DFT results

HISS predicts that normal Hf-O bond near the interface of a-HfO2 on a-In2O3 (1.5 Å into the amorphous HfO2 from interface 2, total charge 0, reaction: Hf-O + H2O → Hf-OH + H-O) (remark: one path at one site in one model; the bonds that change differ from those named; not checked against measurements) has an energy of the initial state relative to the neutral site alone and H2O in the gas of -0.03 eV, an energy of the transition state relative to the neutral site alone and H2O in the gas of 0.93 eV and an energy of the final state relative to the neutral site alone and H2O in the gas of 0.63 eV.

PBEsol on r²SCAN+rVV10 geometries predicts that a shorted capacitor of wurtzite Al0.67Sc0.33N (0001) between Pt(111) electrodes (8 cation planes thick, ordered alloy with zigzag chains of the rarer cation, fcc Pt strained to fit the film, abrupt single-domain model, with 2/3 N added for each outermost cation at its top interface, polarized away from the top interface) (remark: the same calculation in HSE06 missed its lab check; an electrode reconstructed) has an electron barrier (interface that the polarization points away from) of 1.97 eV, an electron barrier (interface that the polarization points toward) of 1.80 eV, a hole barrier (interface that the polarization points away from) of 0.81 eV and a hole barrier (interface that the polarization points toward) of 0.98 eV.

CCSD(T) with measured sublimation enthalpies predicts that the reaction 1/2 [RhCl(CO)2]2(g) + 1/2 chd(g) → Rh(s) + 1/2 C6H6(g) + 2 CO(g) + HCl(g) (chd: 1,3-cyclohexadiene) has a reaction enthalpy at 298 K of 0.76 eV.

RPBE ΔSCF on r²SCAN+rVV10 geometries predicts that a C atom (in C5CrO5; bonded to Cr, and to 2 Ni and 2 Al of the surface) of reacted Cr(CO)6 (split into C5CrO5 (on Al and Ni) and CO (on Ni)) on bare NiAl(110) surface (surface concentration Γ = 1.08 nm⁻²) (remark: its lab check passed, but had no case like this; other products may be lower) has a core-level C 1s binding energy (from the Fermi level, calibrated to one measured line) of 282.86 eV.

harmonic transition-state theory on RPBE//rev-vdW-DF2 predicts that the reaction SiCl2CH2CHCH2* → SiClCH2CHCH2* + Cl* on Ni-terminated δ-Ni2Si(100) (axes b < a < c) has a log10 of the forward rate constant in s⁻¹ (200 °C) of 9.3, a log10 of the forward rate constant in s⁻¹ (300 °C) of 9.9, a log10 of the forward rate constant in s⁻¹ (400 °C) of 10.4 and a log10 of the backward rate constant in s⁻¹ (300 °C, per site at unit coverages) of 10.9.

HSE06 at r²SCAN's lattice predicts that a P-for-O substitution in monoclinic InGaZnO4 [P2/m, No. 10] (Ga and Zn ordered in rows, charge -1, Cs symmetry, atom: the defect's P, with 1 Zn and 3 In as neighbours) (remark: the structure may be metastable in r2SCAN) has a single-atom (Einstein) wavenumber (stiffest axis, with all other atoms held) of 490 cm-1.

scalar-relativistic PBE0 gives a pair of neutral Br and Bi atoms in vacuum (lowest-lying state found, central collision (b = 0), energy in the centre-of-mass frame) (remark: not checked against measurements) a distance of closest approach (at 300 eV) of 0.971 Å, a distance of closest approach (at 1000 eV) of 0.719 Å and a distance of closest approach (at 3000 eV) of 0.522 Å.

r²SCAN-D4/SMD//B3LYP-D4 predicts that the aqueous cleavage of the Si-O bond of Si(OSiH3)(OH)2-OSiH3 (a cluster model of SiO2) by HCl (3 further explicit waters, etchant at 1 mol/L, its parts already together, associative path) (remark: this method missed its lab check; the change with temperature is unreliable) has a log10 of the Eyring rate per bond in s⁻¹ (80 °C, 1 mol/L of preassociated etchant) of -2.5.

one-shot HSE06 on r²SCAN+rVV10 orbitals and geometries gives a free-standing (01-11) film of 6 cation layers cut from hexagonal (P-3m1) La2O3 (2×1 slab supercell, top and bottom each binding 1 H2O per 55 Å² cell, (hkl) in the 3.9 × 3.9 × 6.1 Å setting) (remark: this method missed its lab check; sensitive to the arrangement of H; the k-mesh can miss a band edge) an ionisation energy (from the bulk band edge, mean of both faces) of 6.06 eV.

r²SCAN predicts that an In atom (with a share of the trapped electrons; neighbours O at 2.16, 2.20, 2.27, 2.36 and 2.44 Å; nearest metal Zn at 3.07 Å; 1.9 Å from the defect) at an O vacancy (charge 0; the missing O was bonded to 2 In and 1 Zn; nearest metals Zn at 1.6 Å, In at 1.9 Å, In at 2.3 Å, Zn at 2.7 Å and Zn at 3.1 Å) in a-InZnO (In:Zn = 1:3) (remark: not checked against measurements; a learned potential made the glass; it may ionize in a larger cell; with the core hole its sign may differ) has an initial-state In 1s binding-energy shift (relative to its element's mean in the defect-free film) of 0.27 eV and an initial-state In 1s binding-energy shift (relative to the same atom without the defect) of 0.41 eV.

rev-vdW-DF2 predicts that the loss of one H atom from adsorbed CH2ICHO to the Ru(0001) surface, leaving CH2ICO* and H* (remark: a reactant or product has no intact minimum; further bonds break past the saddle) has a C-H distance in the transition state (breaking bond) of 1.60 Å, a magnitude of the transition state's imaginary frequency (rigid slab) of 659 cm-1, a net Bader charge on the adsorbate in the transition state of -0.48 e and a zero-point correction to the forward barrier of -0.14 eV.

RPBE on rescaled r²SCAN geometries predicts that a freestanding 1.23-nm-diameter nanowire oriented along the [2-1-10] direction of hexagonal Os [P6_3/mmc, No. 194] (periodic cell of 23 atoms, current parallel to the wire, at 300 K) (remark: not checked against measurements; functionals differ widely on its moments; its moments gain little, and may vanish with more k-points) has a ballistic conductance (Fermi level shifted by -0.2 eV) of 21.4 G₀, a ballistic conductance (Fermi level shifted by -0.1 eV) of 20.7 G₀, a ballistic conductance (Fermi level shifted by +0.1 eV) of 20.6 G₀ and a ballistic conductance (Fermi level shifted by +0.2 eV) of 19.9 G₀.

scalar-relativistic Hartree-Fock gives a pair of neutral Tc and In atoms in vacuum (lowest-lying state found, central collision (b = 0), energy in the centre-of-mass frame) (remark: not checked against measurements) a distance of closest approach (at 1000 eV) of 0.703 Å and a distance of closest approach (at 3000 eV) of 0.502 Å.

a collision-limit estimate on ωB97M(2)//PBE0-D3(BJ) with Lindemann falloff predicts that the gas-phase reaction cyclo[CH2CHCHCH2CHCHCHCH] → cyclo[CH2CHCHCHCHCHCHCH] + H (remark: not checked against measurements) has a log10 of an upper bound on the rate constant in s⁻¹ (300 °C, in 100 Pa of N2) of -12.0.

rev-vdW-DF2 predicts that an antiparallel bilayer of SnS2 on H-MoTe2 midway between AbA BaC and AbA CbA stacking (stacking listed bottom to top, anions in uppercase, layers strained to a common in-plane lattice constant) (remark: not checked against measurements; rough, as the gap is nearly or fully closed) has an electrostatic potential step (vacuum above minus below) of -244.9 mV.

PBE0-D3(BJ)//ωB97X-D3(BJ) predicts that the process e⁻ + Zr(NH2)4 → Zr(NH2)3⁻ + NH2 (DEA, gas phase) (remark: not checked against measurements) has a thermochemical threshold energy at 0 K of 4.07 eV.

CCSD(T)//ωB97X-D3(BJ) gives the gas-phase abstraction YCl3 + SiH3 → YCl2 + SiH3Cl (remark: the same calculation in ωB97M-V missed its lab check on transition metals' reaction enthalpies) a reaction enthalpy at 298 K of 63.3 kJ/mol.

rev-vdW-DF2 predicts that the loss of one H atom from adsorbed CH3CHOH to the Ni(111) surface, leaving CH2CHOH* and H* (remark: this method missed its lab check) has an activation barrier from the adsorbed reactant of 0.48 eV.

PBE0-D3(BJ)//ωB97X-D3(BJ) predicts that the gas-phase dissociation Ti(vinyl)(OMe)3 → Ti(vinyl)(OMe)2 + OCH3 (remark: not checked against measurements) has a bond dissociation energy at 0 K of 4.11 eV.

rev-vdW-DF2 gives W(N(CH3)2) adsorbed on Si-terminated tetragonal WSi2(112) a shortest bond from adsorbate W to surface Si of 2.51 Å, a shortest bond from adsorbate W to surface W of 3.25 Å, a W-N bond length within the adsorbate of 1.95 Å and a longest C-N bond length within the adsorbate of 1.46 Å.

r²SCAN predicts that a Ti-for-In substitution in cubic In2O3 (most favourable atomic arrangement for each defect charge) (remark: not checked against measurements) has a relaxation volume (charge +1, Fermi level at the valence band top) of -7.4 Å³, a relaxation volume (charge +1, Fermi level at the conduction band bottom) of -2.0 Å³, a slope of the formation energy with tensile biaxial strain in the (001) plane (charge +1, Fermi level at the valence band top, minimum over orientations) of 72 meV/%, a slope of the formation energy with tensile biaxial strain in the (001) plane (charge +1, Fermi level at the valence band top, maximum over orientations) of 84 meV/%, a slope of the formation energy with tensile strain under uniaxial stress along [110] (charge +1, Fermi level at the valence band top, minimum over orientations) of 21 meV/% and a slope of the formation energy with tensile strain under uniaxial stress along [110] (charge +1, Fermi level at the valence band top, maximum over orientations) of 28 meV/%.

CCSD(T)//ωB97X-D3(BJ) gives the gas-phase reaction e + FeOBr2 → FeOBr + Br⁺ + 2e (remark: not checked against measurements; some of this molecule's thresholds have a large triples correction) a thermochemical threshold energy at 0 K of 13.41 eV.

LAK on r²SCAN geometries gives a Ga atom (neighbours O at 1.85, 1.87 and 1.89 Å; nearest metal Ga at 2.86 Å; 1.81 Å from the defect) with the most spin in its sphere at an O vacancy holding one H (charge 0; as H on metal; the missing O was bonded to 3 Ga; nearest metals Ga at 1.7 Å, Ga at 1.8 Å, Ga at 2.1 Å, Ga at 3.4 Å and Ga at 3.4 Å) in Ga2O3 with an amorphous structure (remark: not checked against measurements; a learned potential made the glass; the isotropic part lacks core polarization; this form is never the stable one in HSE06) an isotropic ⁶⁹Ga hyperfine coupling of 2622 MHz, a principal ⁶⁹Ga hyperfine value (smallest in size) of 2543 MHz, a principal ⁶⁹Ga hyperfine value (middle in size) of 2547 MHz and a principal ⁶⁹Ga hyperfine value (largest in size) of 2777 MHz.

HSE predicts that an Y-for-Ge substitution in alpha-GeSe [Pnma, No. 62] has a distance from the Y atom to its nearest neighbour, Se (charge +1) of 2.84 Å and a displacement of the Y atom from the lattice site (charge +1) of 0.58 Å.

ωB97X-D3(BJ) gives gaseous Ir(acac) (acac: acetylacetonate) a dipole moment of 2.35 D.

DD-RSH-CAM gives a W-for-Mg substitution in rutile MgF2 (remark: a further charge may be stable; the carriers may be the host's own; a charge may not be stable) a highest stable charge of 4 e.

RPBE on r²SCAN geometries predicts that Cu at an Ta site in a-TaC (mean across local environments, one per site) (remark: not checked against measurements; a learned potential made the glass) has a substitution energy (against bulk Cu and bulk Ta) of 2.56 eV.

B2GP-PLYP-D3(BJ)//ωB97X-D3(BJ) gives the unimolecular gas-phase decomposition of GeH2(SiH3) to GeH2 + SiH3 (remark: not checked against measurements) a bond dissociation energy at 0 K of 2.12 eV.

one-shot HSE06 on r²SCAN+rVV10 orbitals and geometries gives a free-standing (001) film of 6 cation layers cut from polar orthorhombic (Pca21) ZrO2 (polar axis c, 1×2 cell, with 2 × (OH⁻ added on the positive face and H⁺ added on the negative face), doped with 1 Sr for Zr and 1 O vacancy per 53 Å² cell, dopants in the outermost cation layer at the polarization's negative face) (remark: not checked against measurements; sensitive to the arrangement of H; the k-mesh can miss a band edge) an ionisation energy (polarization's positive face) of 7.44 eV, an ionisation energy (polarization's negative face) of 7.28 eV, an electron affinity (polarization's positive face) of 2.22 eV, an electron affinity (polarization's negative face) of 2.07 eV and a theoretical band gap (counting any surface states) of 5.2 eV.

DD-PBE0 predicts that self-trapped holes (a peroxide at charge +2) in amorphous In-Ga-Zn oxide (In:Ga:Zn = 10:1:1) (on atoms within a few Å of an O site at the top of the valence band, originally bonded to Ga at 1.89 Å, In at 2.10 Å, In at 2.25 Å, In at 2.38 Å) (remark: a learned potential made the glass; not checked against measurements, and a related check on crystals missed; a single hole may be bound too weakly; one site in one model; includes a lasting rearrangement of the glass) has an effective correlation energy U of -0.81 eV.

r²SCAN gives an O atom (bonded to 2 In and 2 Zn; 3.77 Å from the defect) at an O vacancy holding one H (charge +1; as H on metal; the missing O was bonded to 1 Ga and 2 Zn; nearest metals Ga at 1.8 Å, Zn at 2.0 Å, Zn at 2.3 Å, Zn at 2.9 Å and Zn at 3.2 Å) in amorphous mixed oxide of indium, gallium and zinc in the atomic proportions 5:1:3 (remark: not checked against measurements; a learned potential made the glass; without the cell's charged background, about 0.2 eV higher per unit of positive charge; with the core hole its sign may differ) an initial-state O 1s binding-energy shift (relative to its element's mean in the defect-free film) of -0.10 eV and an initial-state O 1s binding-energy shift (relative to the same atom without the defect) of 0.10 eV.

r²SCAN predicts that an O atom (neighbours Ga at 1.87 Å (which has 4 O), Ga at 1.89 Å (4 O), Ga at 2.00 Å (4 O); 2.35 Å from the defect) at an O vacancy (charge +1; the missing O was bonded to 1 Ga and 2 Zn; nearest metals Ga at 1.7 Å, Zn at 1.9 Å, Zn at 2.3 Å, Ga at 3.0 Å and Ga at 3.5 Å) in a-GaZnO (Ga:Zn = 1:2) (remark: not checked against measurements; a learned potential made the glass; this form is never the stable one in HSE06) has an isotropic ¹⁷O hyperfine coupling of -82.0 MHz, a principal ¹⁷O hyperfine value (smallest in size) of -66.0 MHz, a principal ¹⁷O hyperfine value (middle in size) of -66.0 MHz and a principal ¹⁷O hyperfine value (largest in size) of -114 MHz.